Simulation summary

| Crystal | Symmetry | Case | Functional | Remark | Result |
|---|---|---|---|---|---|
| rutile GeO₂ | P4₂/mnm, #136 | Al_Ge–Ga_Ge pair, charge 0, spin 1, about Cs symmetry, nucleus: O with 2 Ge at 1.97 to 2.01 Å and 1 Ga at 2.06 Å, 3.0 Å from the atom with the most spin | DD-PBE0 on HSE06 geometries | - | isotropic part of the ¹⁷O hyperfine tensor -27.0 MHz; ¹⁷O dipolar hyperfine coupling T (A∥ = a_iso + 2T) -63.1 MHz; electric quadrupole interaction constant eQV_zz/h of O-17 -11.7 MHz; local spin population from Voronoi analysis 0.828 electrons |
| C₂H₃O₂⁻ binding to [Pb(C₂H₃O₂)(H₂O)₃]⁺ in water to give [Pb(C₂H₃O₂)₂(H₂O)] with release of 2 H₂O | - | ligand, in any protonation state: acetate | r2SCAN-D4/SMD//B3LYP-D4 with no outer waters | the same calculation in ωB97M-V/SMD missed its lab check; the method's mean absolute error on like measurements is 10.1 log units | log10 of the association constant at 25 °C 7.6 |
| interstitial O near the interface of SiO₂ with the ±c faces of 4H-SiC | - | 4.9 Å into the 4H-SiC from interface 2, the C face, (000-1), of 4H-SiC against SiO2, bonded to 1 C + 2 Si at charge +2, bonded to 3 Si at charge -2 | TASK | one site in one model; shallow levels aren't counted | stable charge state q at EF = EV (4H-SiC) 0.00 e; equilibrium defect charge with EF aligned to the bottom of the conduction band of 4H-SiC -2 e |
| GaN(0001) covered with ¾ Cl per top-layer Ga | - | one impact of a neutral 15 eV Ar atom, incident along the normal, on a line that passes 1.42 Å from Cl 1.8 Å above the top and 0.16 Å from Ga 0.1 Å below the top, slab at 0 K, depths below the host's highest atom, negative above it | r2SCAN molecular dynamics | one trajectory, not a mean | projectile depth after 46.4 fs -2.13 Å; projectile depth after 63.1 fs -1.53 Å; projectile depth after 127.7 fs -2.29 Å; projectile depth after 150.1 fs -2.93 Å; projectile depth after 169.8 fs -3.52 Å; projectile depth after 209.1 fs -4.76 Å |
| ruthenium (0001) bearing a complete H adlayer in the fcc positions | - | Si atom (bonded to 4 H, and to 3 Ru of the surface) of intact adsorbed SiH3, coverage 0.99 per nm² | r2SCAN+rVV10 | a bond of the surface opens | smallest bonded Si–H distance 1.49 Å; maximum Si–H bond length 1.71 Å; closest Si–Ru contact distance to the surface 2.42 Å; max. Si-Ru bond length (adsorbate-substrate) 2.92 Å; height above the topmost non-hydrogen atom of the adsorbate-free surface 2.2 Å |
| aqueous In(OH)₂(H₂O)-AsH₂ + H₂SO₄ reaction (In–As cleavage, InAs cluster model) | - | 3 further explicit waters, etchant at 1 mol/L, its parts already together, a path on which the metal first binds the new group | ωB97M-V/C-PCM//B3LYP-D4 | this method missed its lab check; includes the metal's uptake of water; the metal may hold too few waters | Gibbs free energy of TS3 (In-As bond cleavage) relative to the separated reactants at 25 °C -46.6 kJ mol⁻¹; Gibbs energy ΔG of the post-reactive complex relative to the reactants at infinite separation (25 °C) -75.1 kJ mol⁻¹ |
| amorphous Ga-Zn oxide (Ga:Zn = 2:1) | - | O atom (of a hydroxyl; neighbours Ga at 1.87 Å (which has 4 O), Zn at 2.06 Å (4 O), Ga at 2.32 Å (6 O); H at 0.979 Å; 0.98 Å from the defect) at an O vacancy holding two H (charge +2; as one H on metal and a hydroxyl; the missing O was bonded to 2 Ga and 1 Zn; nearest metals Ga at 1.7 Å, Zn at 2.0 Å, Ga at 2.5 Å, Zn at 2.9 Å and Ga at 3.1 Å) | r2SCAN ΔSCF | a learned potential made the glass; includes a lasting rearrangement of the glass; without the cell's charged background, about 0.2 eV higher per unit of positive charge | O 1s core-level binding energy shift relative to the O average in the defect-free film 1.72 eV |
| the reaction SiCl(CH3)3* → SiCl(CH3)2* + CH3* on Cu(111) | - | - | RPBE//rev-vdW-DF2 | not checked against measurements | energy of reaction with all species adsorbed separately 1.08 eV |
| TiAlN₂ (titanium aluminum nitride) | I4₁/amd, #141 | diffusion of interstitial C, at rest C takes a site of N and pushes that atom out, at the highest saddle for diffusion within the (001) plane, C next to 2 Al and 2 N and 4 Ti | DFT (r2SCAN) | - | minimum C-Al distance 1.84 Å; minimum C-N distance 1.86 Å; minimum C-Ti distance 2.37 Å; distance from C to the nearest ideal N lattice site 1.40 Å; site-to-site distance d for the C jump 1.84 Å |
| Y/Nb co-substituted Pca2₁ HfO₂ (Y on 6.25% of cation sites, Nb on 6.25% of cation sites) | - | (001) film at -2% biaxial strain, one quasi-random Hf28Y2Nb2O64 cell, uniform polarization reversal with oxygen crossing the cation planes, through Pbcm | DFT-PBEsol | the same calculation in r2SCAN+rVV10 missed its lab check; real films switch at far lower fields | forward intrinsic coercive field (maximum-slope estimate from the switching path) 21.1 MV/cm; Ec,int from the path's maximum slope, backward direction 21.5 MV/cm |
| F interstitial at the coincidence-site interface between θ-CuAl₂(001) (Al-terminated) and WC-type TaN(0001) (Ta-terminated) | - | one solute atom per 1.08 nm², matched at 3:15 surface cells, rotated by 15°, TaN strained by 0.1% and -3.7% | DFT (r2SCAN) | not checked against measurements; an idealized interface, with no sites tried inside the TaN | ΔE_seg for the preferred segregation site, vs an interstitial site in bulk CuAl₂ (<0 = bound) -0.66 eV |
| clean Rh(111) single-crystal surface | - | ordered monolayer of the alcohol C4H10O (R-OH → RO* + ½ H2, R = butyl), 5.36 molecules per nm², 1 per cell | rev-vdW-DF2 | this kind of calculation missed its lab check | d_SAM (top uncoated-surface atom to top adsorbate atom, excl. H) 6.0 Å |
| reaction NbI₅* → NbI₄* + I* on Si-terminated NbSi₂(101̄2) precovered with 3.3 N(CH₃)₂ per nm² | - | 1.53 nm² cell | optB88-vdW//rev-vdW-DF2 | the same calculation in rev-vdW-DF2 missed its lab check on clean surfaces' barriers; the barrier may be too high, as the path starts above the reactants' lowest state; the saddle has no imaginary mode on a rigid slab; the surface itself rearranges; the layer rearranges into a higher form than its reference, and a lower one may exist; the search may have missed a lower arrangement of the layer | energy barrier for the surface reaction from the adsorbed initial state 0.94 eV; apparent activation barrier, referenced to the gas-phase reactant -1.63 eV; ETS(covered) − ETS(clean), both relative to the gas phase 1.61 eV |
| isolated Ti adatom at a close-packed step edge of Pt(100) | - | - | transition-state theory on RPBE with r2SCAN+rVV10's prefactor | the same calculation in r2SCAN+rVV10 missed its lab check on barriers; the adatom is metastable, as it's lower once it enters or rearranges the surface; the prefactor is assumed, and may be tenfold off | exchange rate per path for step descent at 25 °C 1e+08 s⁻¹; exchange rate per path for step descent at 100 °C 8.6e+08 s⁻¹; exchange rate per path for step descent at 250 °C 9.6e+09 s⁻¹; exchange rate per path for step descent at 400 °C 3.7e+10 s⁻¹ |
| rutile cell of 16 TiO₂ formula units with 1 Ti replaced with Lu and 1 H inserted interstitially | - | lowest arrangement found, stress-free, space group P1 | r2SCAN+rVV10 | not checked against measurements; the rutile cell can't hold a distortion that may lower it; 4f levels left out | VBM O fraction 0.97; titanium character of the conduction-band-edge states 0.95; oxygen character of the conduction-band-edge states 0.05 |
| Zn₂SnO₄ (P₄₁₂₂) doped to 3.1×10²¹ cm⁻³ with Ti on the Zn sublattice (12.5% of sites) | - | periodic array of neutral dopants, site beside 6 O, at the undoped r2SCAN lattice, no spin-orbit coupling | LAK on r2SCAN geometries | not checked against measurements; one dopant per cell can't show mixed charge states; dopant states pin the Fermi level, so the carrier count is an estimate | number of delocalised electrons contributed per dopant 0.85 |